Calculated properties

As2O3 (P21) | r2SCAN+rVV10 | electrons per atom (filled shells, As 4s): 1.4 | band centre from the valence band top (filled shells, As 4s): -7.26 eV | electrons per atom (filled shells, As 4p): 1.7 | band centre from the valence band top (filled shells, As 4p): -4.08 eV | electrons per atom (filled shells, O 2p): 4.9 | band centre from the valence band top (filled shells, O 2p): -3.63 eV
Y8GeP3Te4 (R-3m) | r2SCAN+rVV10 | electrons per atom (filled shells, Y 4d): 2.1 | electrons per atom (filled shells, Ge 4s): 1.3 | band centre from the Fermi level (filled shells, Ge 4s): -8.49 eV | electrons per atom (filled shells, Ge 4p): 3.3 | band centre from the Fermi level (filled shells, Ge 4p): -1.97 eV | electrons per atom (filled shells, P 3p): 4.0